{"compound": "amorphous InGaZnO4", "system": "O atom (bonded to 2 In, 1 Ga and 1 Zn at 1.88 to 2.17 Å), defect-free, quenched sample 1", "method": "HSE06 on r2SCAN geometries", "remark": "such values missed their lab check; a learned potential made the glass; the sign means little, as η is near 1", "NQCC C_Q for ¹⁷O [MHz]": -1.92}